Computed values

* C5FeO5 (C2/c): HSE06+D3 minimum first-shell distance around Fe 1.783 Å, longest Fe–X distance (X = first-shell neighbor) 1.799 Å
* CuHfZr (I4mm): DFT (PBEsol) E_form -0.16 eV per atom
* Fe2Ge4SeTe5 (C2/m): hybrid DFT (HSE06) maximum spin magnetic moment on a single atom 3.418 Bohr magnetons
* B2 RuGa (Pm-3m), +1.5% biaxial strain in the (001) plane: DFT (r2SCAN) DOS near EF (about ±0.2 eV) 0.846 states/eV per atom, average band velocity magnitude at EF 5.051 10⁵ m/s, strain energy per atom 5.630 meV/atom, ⟨σ∥⟩ (tension positive) 4.554 GPa
* MgGeO3 (magnesium metagermanate) (P21/m), -3% [010] uniaxial strain: LMBJ (remark: doubtful) reciprocal of the direction-averaged inverse hole effective mass 4.342 mₑ
* NiOF3 (C2/m), -1.6% [010] uniaxial strain: rVV10 cell volume per atom 12.1 Å^3/atom
* MoTiCN (P4/mmm), at the lattice parameters of TiZrCN: DFT (r2SCAN) lowest Γ-point phonon frequency excluding acoustic modes (imaginary reported as negative) 64.21 cm⁻¹
* SnTe2 (tin ditelluride) (Pa-3): hybrid DFT (HSE06) (remark: doubtful) theoretical band gap 0.21 eV
* AgCoCaSi2 (I-4m2), at the lattice parameters of CaCoCuSi2: hybrid DFT (HSE06) DOS near EF (about ±0.2 eV) 0.286 states/eV per atom, spin polarization near EF -14.50 %, polycrystalline shear modulus in the Voigt-Reuss-Hill approximation 75.29 GPa, Young's modulus (Voigt–Reuss–Hill average) 192.6 GPa, second-order elastic constant C11 238.2 GPa, second-order elastic constant C12 78.89 GPa
* WSi8 (I4/mmm): DFT (PBEsol) cell volume per atom 13.8 Å^3/atom
* Mg2PbZnS4 (P3m1): MACE-MPA-0 (machine-learned potential) cell volume per atom 25.1 Å^3/atom
* TlBi (I4/m): DFT (PBEsol) DOS near EF (about ±0.2 eV) 0.546 states/eV per atom
* C2N2O6S2 (C2/c): HSE06+D3(BJ) cell volume per atom 13.1 Å^3/atom
* InB3N3P (Amm2): DFT (r2SCAN) E_form -0.40 eV per atom
* Nb2Sn2PtS10 (P-3m1): r²SCAN+D3(BJ) DOS near EF (about ±0.4 eV) 0.258 states/eV per atom
* CuGePSe (R3m), under biaxial strain of +1.5% in the (10-10) plane: DFT (r2SCAN) c-axis length 19.34 Å, ρ 4.948 g cm⁻³, mean distance to the closest neighbouring atom 2.295 Å, minimum first-shell distance around Ge 2.376 Å, longest Ge–X distance (X = first-shell neighbor) 2.435 Å, perpendicular strain ε⊥ along the (10-10) normal -1.419 %
* Mo4Ti3 (I4/mmm), under biaxial strain of +1.6% in the (001) plane, other dimensions fixed: HSEsol theoretical band gap 0.00 eV
* ZrCaSeO6 (P312), at the lattice parameters of CaZrTeO6: BEEF-vdW theoretical direct gap Eg,dir 1.788 eV
* Al2B4N5P (P3m1): rev-vdW-DF2 cell volume per atom 11.6 Å^3/atom
* Hf3FeIr2 (P4/mmm), +2.4% biaxial strain in the (001) plane, other dimensions held: PET-OMat-S (machine-learned potential) strain energy per atom 22.57 meV/atom, ⟨σ∥⟩ (tension positive) 8.552 GPa
* Ti6MoNb (P4/mmm): MACE-MPA-0 (machine-learned potential) (remark: doubtful: the cell is unstable against strain in DFT) second-order elastic constant C11 99.97 GPa, second-order elastic constant C12 162.0 GPa, second-order elastic constant C13 109.5 GPa, second-order elastic constant C33 201.1 GPa, second-order elastic constant C44 33.41 GPa
* MgNiGe2 (Cmcm): MACE-MPA-0 (machine-learned potential) E_form -0.16 eV per atom
* VTi2ZrC4 (C2/m): revTPSS theoretical band gap 0.00 eV
* CrCa2P3 (P-1): AM05 DOS near EF (about ±0.4 eV) 0.443 states/eV per atom
* NbTiVS6 (Cm), -0.75% [010] uniaxial strain: rev-vdW-DF2 net magnetization 0.19 μB/atom
* Co3WSi5 (I-4m2), under biaxial strain of -0.8% in the (001) plane: HISS+SOC theoretical band gap 0.00 eV
* NbO (niobium monoxide) (P-6m2): PBEsol+DMFT maximum dynamically screened moment of a d shell in the paramagnetic state 0.070 Bohr magnetons, largest unscreened (instantaneous) d-shell local moment 1.550 Bohr magnetons, quasiparticle mass renormalisation 1.118
* B3Al5As3P5 (R3m): PET-MAD-S 1.6 (machine-learned potential) incompressibility 93 GPa
* Ag3RhCa4 (R-3m): hybrid DFT (HSE06) DOS near EF (about ±0.2 eV) 0.354 states/eV per atom, polycrystalline shear modulus in the Voigt-Reuss-Hill approximation 20.01 GPa, Young's modulus (Voigt–Reuss–Hill average) 51.99 GPa, second-order elastic constant C11 69.12 GPa, second-order elastic constant C12 32.62 GPa, second-order elastic constant C13 27.00 GPa
* α-Cu2BaSe2: BEEF-vdW absorption edge at α = 10 μm⁻¹ 1.851 eV, optical reflectivity at a wavelength of 589 nm 33.38 %, index of refraction at 589 nm 3.576, extinction coefficient k at 589 nm 0.729, index of refraction at 193 nm 1.756, extinction coefficient k at 193 nm 2.021
* cubic strontium hafnate (Pm-3m), relaxed from Pmmm: DFT (PBEsol) energy relative to the Pm-3m phase 0.00 meV/atom
* TiCdTl2S4 (I-42m): MACE-MPA-0 (machine-learned potential) (remark: without LO-TO splitting) maximum zone-center phonon frequency (no LO-TO splitting) 378 cm⁻¹